Simulation summary

H adsorbed on clean Au(100), coverage 0.7 nm⁻², removal of one surface atom as Au(g), 1.34 nm² cell by r2SCAN+rVV10 (remark: not checked against measurements; an upper bound) => energy required for removal at the least strongly held site found, any ligands being taken from the surface 4.43 eV
reaction Si3H8* → SiH3SiHSiH3* + H* on Si-terminated MnP-type RhSi(011) (axes b < a < c) precovered with 4.4 CH2CHCH2 per nm², 1.58 nm² cell by optB88-vdW//rev-vdW-DF2 (remark: not checked against measurements; the layer rearranges into a higher form than its reference, and a lower one may exist; a pose with a barely broken bond is lower; an adsorbed state may be short-lived) => reaction energy with each species adsorbed separately 0.28 eV
W5Si3 (space group I4/mcm), W5Si3-type structure, in shear on (110) along [001], other stresses relaxed by r²SCAN (remark: this method missed its lab check) => ideal shear strength τ_max (first peak of true stress vs. strain) 16.8 GPa, ratio of ideal shear strength to shear modulus 0.147
HZO (HfZrO4) (space group Pc), Ga-on-Hf substitution adjacent to a N-on-O substitution, polar orthorhombic phase, Hf and Zr in alternate (001) planes, charge -1, spin 1/2, on the O site with 2 Hf and 1 Zr at a mean 2.11 Å, about C1 symmetry, nucleus: O with 2 Zr at 2.05 to 2.15 Å and 1 Hf at 2.13 Å, 2.86 Å from the atom with the most spin by HSE (remark: this charge is never the stable one) => isotropic hyperfine parameter a for ¹⁷O -8.40 MHz, anisotropic ¹⁷O hyperfine coupling constant b (A∥ = a + 2b) -3.60 MHz, ¹⁷O quadrupolar coupling constant CQ 1.84 MHz, asymmetry parameter of the electric-field-gradient (EFG) tensor 0.80, N↑ − N↓ in the atom's Voronoi cell 0.020 electrons, Ns↑ − Ns↓ in the atom's PAW sphere 0.001 electrons
ethanethiol molecule adsorbed on the clean (100) surface of ZrN, coverage 0.73 per nm², intact by r2SCAN+rVV10 => shortest S-Zr bond length between adsorbate and surface 2.82 Å, largest change in S-C bond length on adsorption 0.014 Å, largest change in S-H bond length on adsorption 0.010 Å
trigonal Ni2Al3 intermetallic (space group P-3m1), Rh diffusion via vacancies, on Al's site, paired with a vacancy of Al by r²SCAN => QB(Rh, TS) from Bader charge analysis -0.92 e, local magnetic moment on Rh in the transition state 0 Bohr magnetons, defect relaxation volume in the saddle-point configuration -3.3 Å3, minimum Rh-Ni distance at the transition state 2.42 Å, minimum Rh-Al distance at the transition state 2.53 Å
baddeleyite (zirconia), N-on-O substitution, on the O site with 3 Zr neighbours at a mean 2.09 Å, net spin 1 μB at charge 0 and 0 μB at charge -1, in a metastable form at charge -1 by r²SCAN (remark: one charge is never the lowest (negative U); such barriers missed their lab check, and real ones can be far lower) => height of the crossing point above the initial-state minimum in the configuration coordinate diagram, electron capture at q = 0 0.80 eV, nonradiative electron capture barrier in the Marcus approximation, charge state 0 before capture 0.78 eV
hexagonal niobium disilicide (NbSi2) (space group P6222), Zn-on-Nb substitution, rich limits set by the pure elements or spontaneous vacancies, ignoring other compounds by optB86b-vdW on r2SCAN geometries (remark: not checked against measurements) => Zn impurity formation energy in the Nb-rich limit, referenced to bulk Zn 3.64 eV, Zn impurity formation energy in the Si-rich limit, referenced to bulk Zn 2.04 eV
3C-silicon carbide (space group F-43m), Mn-on-Si substitution, 3C polytype, charge 0, spin 3/2, about Cs symmetry, nucleus: Mn with 4 C at 1.97 to 1.99 Å, part of the defect and with the most spin by r2SCAN on HSE06 geometries => N↑ − N↓ in the atom's Voronoi cell 3.006 electrons
α-cristobalite SiO2(101) with 4.9 F per nm², after adding 0.6 HF per nm², recoil ejection of OH from the surface, kick along the outward normal to the group OH as a whole, which has 1 O-Si bond to the surface and whose O lies 0.61 Å below the highest atom, 1.63 nm² cell at 0 K by r²SCAN (remark: on a coarse k-mesh that may miss the band edges) => computed bandgap (Eg) of the slab model before recoil momentum is imparted 7.02 eV
F-terminated Si(111) (one F per top Si atom) with 6.9 F per nm² additionally adsorbed, 1.15 nm² cell by rev-vdW-DF2//r2SCAN+rVV10 (remark: a rebuilt layer, which a real surface needn't reach; r2SCAN+rVV10 missed its lab check on level shifts) => ΔV_vac relative to the unmodified surface, referenced to the bulk-like potential in the slab interior -0.12 eV
MoP (space group P-6m2), dissolved La, rich limits set by the pure elements or spontaneous vacancies, ignoring other compounds by optB86b-vdW on r2SCAN geometries (remark: the same calculation in r2SCAN missed its lab check; this route is in doubt) => equilibrium activation energy for diffusion by the Mo vacancy mechanism, relative to its most stable site (Mo-rich limit) 5.72 eV, equilibrium activation energy for diffusion by the Mo vacancy mechanism, relative to its most stable site (P-rich limit) 4.35 eV